Simulation summary

formula & system & theory & remark & ionisation potential of the dopant-side surface [eV] & ionization energy I of the face farther from the dopants [eV] & dopant-side electron affinity [eV] & depth of the conduction band minimum below the vacuum level of the far face [eV] & calculated band gap E_g (counting any surface states) [eV] \\
\hline
a free-standing (001) film of 6 cation layers cut from monoclinic (P21/c) ZrO2 & 2×1 cell, bare, doped with 1 Hf for Zr per 54 Å² cell, dopants in the second cation layer & r2SCAN+rVV10 & not checked against measurements; the k-mesh can miss a band edge & 8.12 & 8.10 & 3.86 & 3.84 & 4.26 \\